First-principles data

| formula | symmetry | system | theory | remark | a$_{iso}$(⁹¹Zr) [MHz] |
|---|---|---|---|---|---|
| monoclinic zirconium dioxide | P2$_1$/c, No. 14 | hydrogen-niobium pair (H$_{i}$–Nb$_{Zr}$), charge -1, spin 1/2, about C1 symmetry, nucleus: Zr with 7 O at 2.07 to 2.27 Å, 3.53 Å from the atom with the most spin | HSE06 | hardly checked against measurements for such a metal; the isotropic part is numerically unsure by about 3 MHz; the isotropic part lacks core polarization | -4.63 |
| HfZrO4 | Pc | C on O's site next to La on Hf's site, polar orthorhombic phase, Hf and Zr in alternate (001) planes, charge 0, spin 1/2, on the O site with 2 Hf and 2 Zr at a mean 2.19 Å, about C1 symmetry, nucleus: Zr with 6 O at 2.05 to 2.18 Å and 1 C at 2.59 Å, 2.59 Å from the atom with the most spin | r²SCAN on HSE06 geometries | this charge is never the stable one; the isotropic part is numerically unsure by about 3 MHz; the isotropic part lacks core polarization; in a test radical the isotropic part was over 25% off the all-electron value | -31.5 |